Simulation summary

r2SCAN+rVV10 predicts that CrO$_{5}$PZn (P$\bar{1}$) has a largest spin moment on one atom of 2.470 μB.